Simulation summary

Task: estimate the r²SCAN+rVV10 result for Pbcn Mo2C(010) on F-43m GaN(110) (remark: this method failed a lab check: work of separation).
Answer: work of separation 2.94 J m⁻²

Q: What does r²SCAN+rVV10 give for P63/mmc Mg(0001)/Pm-3m RuAl(111), coincidence cell 2?
A: The work of separation is 3.34 J m⁻², the shortest nearest-neighbor distance across the interface is 2.52 Å and the contact potential difference (CPD) is -0.625 eV.

Q: What does r²SCAN+rVV10 give for Pnma SrZrO3(001)/Fd-3m ZnRh2O4(110), coincidence cell 2?
A: The work of separation is 2.89 J m⁻², the shortest nearest-neighbor distance across the interface is 1.90 Å and the interface dipole potential is -0.839 eV.

Task: estimate the r²SCAN+rVV10 result for P63/mmc TaS2(0001)/I-42m Cu2HgGeS4(001) (remark: this method failed a lab check: work of separation).
Answer: work of separation 0.499 J m⁻²

Q: What does r²SCAN+rVV10 give for Fm-3m Cu(110)/Pnma SrY2O4(001) (remark: this method failed a lab check: work of separation)?
A: The work of separation is 1.31 J m⁻².

Q: What does r²SCAN+rVV10 give for CuAu(101) on C-ended W2C(110) (ζ-Fe2N structure)?
A: The work of separation is 2.48 J m⁻², the interfacial work of adhesion (bounded above by 2γ of the metal) is 2.48 J m⁻², the Young–Dupré contact angle is 40.4 deg and the interfacial distance is 1.85 Å.

Q: What does r²SCAN+rVV10 give for I4/mmm Ba2ZrO4(001)/P63/mmc InSe(0001)?
A: The work of separation is 0.305 J m⁻², the shortest nearest-neighbor distance across the interface is 3.21 Å and the interface dipole potential is -0.588 eV.

Task: estimate the r²SCAN+rVV10 result for Pm-3m Sr3SnO(100)/Pnna GeAsSe(001) (remark: this method failed a lab check: work of separation).
Answer: work of separation 1.45 J m⁻²